Calculated properties

According to PBE+U, Eu2Ni2In (P4/mbm) has a cell parameter a of 7.300 angstrom and a lattice parameter c of 4.290 angstrom.

According to SCAN, TaOS (Pmn21) (remark: doubtful: it includes the strain energy of another functional's geometry) has an enthalpy of formation of -1.75 eV atom⁻¹.

At the SevenNet-l3i5 (machine-learned potential) level, Zr2GeO6 (Immm) shows an atomic volume of 10.8 A^3/atom.

At the DFT (PBEsol) level, cubic aluminum phosphide shows a hole conductivity effective mass (directional harmonic mean) of 0.343 m0.

According to DFT (r2SCAN), HfNbO4 (P-4m2) has an electronic density of states near the Fermi level (within about 0.2 eV) of 0.655 states/eV per atom.

At the MACE-MPA-0 (machine-learned potential) level, LaTiNO2 (I212121) shows an enthalpy of formation of -2.83 eV atom⁻¹.

At the WC level, a sheet of Ge2SSe (+2% biaxial strain in its plane) shows a conduction band minimum below the vacuum level of 3.56 eV.

According to MACE-MPA-0 (machine-learned potential), wurtzite silicon carbide ((11-20) plane strained biaxially by +2%) has an E_strain of 13.64 meV/atom and an average in-plane normal stress (+ tensile, − compressive) of 10.04 GPa.